the reaction CH3C(O)CHC(CH2)O* → CH3CCHC(CH2)O* + O* on Ni/Si-terminated NiSi(010) (axes b < a < c) by optB88-vdW//rev-vdW-DF2 (remark: not checked against measurements) => reaction energy (each species adsorbed separately) -0.78 eV